Sn2Mo (P6222) was studied in PET-OMat-S (machine-learned potential), where its volume equals 20.0 Å³ per atom.